Computed values

half-Heusler TiPtGe (F-43m), +2.4% shear strain between [001] and [110] by MS2 (remark: doubtful) -> electron effective mass 0.58 electron masses
ZnAt2 (P63mc) by GAM -> hole mass (harmonic mean over directions) 0.503 m_e
CaPbTe₂ (P4/mmm) by TASK -> electron effective mass 0.16 electron masses
Sc₄ZrAu (P4/mmm) by r²SCAN -> formation energy -0.25 eV per atom
ordered In₀.₁₂₅Ga₀.₆₂₅Al₀.₂₅P₀.₂₅As₀.₇₅ (Fmm2), -4.5% biaxial strain in the (001) plane, other dimensions held by PBEsol -> electron effective mass 0.35 electron masses
Co₃Ni₃Cu₂ (Pmn2₁), +1.5% shear strain between [010] and [100] by MACE-MPA-0 (machine-learned potential) -> energy relative to the unstrained cell 0.513 meV/atom, shear stress 0.982 GPa
AsO2 (Im-3m) by rev-vdW-DF2 -> density of states within about 0.4 eV of the Fermi level 0.568 states/eV per atom
Ca₂V₃O₈ (C2/m), +0.75% biaxial strain in the (001) plane by PBEsol -> density of states within about 0.4 eV of the Fermi level 0.502 states/eV per atom, spin polarisation near the Fermi level 71.29 %, largest spin moment on one atom 0.835 μB, energy relative to the unstrained cell 3.121 meV/atom, mean in-plane stress, positive in tension 1.940 GPa